DFT results

With vdW-DF2, we obtain for bismuth selenide chloride (P2_1/m) a formation energy from the elements of -0.76 eV/atom.
Calculations on Ca8InN4 (R-3m) with TM (remark: doubtful: it includes the strain energy of another functional's geometry) yield a formation energy from the elements of -0.64 eV/atom.
Calculations on Zn3Al2S5Se (R3) with AM05 (remark: doubtful: it includes the strain energy of another functional's geometry) yield a formation energy from the elements of -0.82 eV/atom.
With PET-OMAD-S+D3(BJ) (machine-learned potential), we obtain for WMo2S2Te4 (P3m1) a formation energy from the elements of -0.43 eV/atom.
Calculations on InLaAu2Zn2 (C2/m) with PBEsol (remark: doubtful: it relaxed to a cell whose proportions differ from the given one's by over 8%) yield a formation energy from the elements of -0.48 eV/atom.
Calculations on WAlSe4 (Cmmm) with LDA (remark: doubtful: it includes the strain energy of another functional's geometry) yield a formation energy from the elements of -0.31 eV/atom.
Calculations on MgLi2SiS4 (I-42m) with HSE06 yield a formation energy from the elements of -1.26 eV/atom.
Calculations on ZrTiVN3 (P-3m1) (P-3m1 order with 0% unlike pairs) with r2SCAN yield a formation energy from the elements of -1.65 eV/atom.
With optB88-vdW, we obtain for RbZnP (P-6m2) a formation energy from the elements of -0.58 eV/atom.
With TPSS, we obtain for 4H-carborundum (P6_3mc) (relaxed from P63mc polymorph 2) (remark: doubtful: it includes the strain energy of another functional's geometry) a formation energy from the elements of -0.37 eV/atom. As measured, it has a formation enthalpy of -66.6 kJ/mol (4H).
With PBEsol, we obtain for Ti3TaMn4 (Fmmm) a formation energy from the elements of -0.30 eV/atom.
Calculations on ZrTiNi4Te6 (Pm) with r2SCAN+rVV10 yield a formation energy from the elements of -0.55 eV/atom.